Q: What does WC give for CaPd2Sn in R-3m (remark: doubtful: it includes the strain energy of another functional's geometry)?
A: The ΔE_f is -0.72 eV atom⁻¹.

Task: estimate the MS1 result for Ti3VC2P2 in P3m1 (remark: doubtful: it includes the strain energy of another functional's geometry).
Answer: ΔE_f -0.96 eV atom⁻¹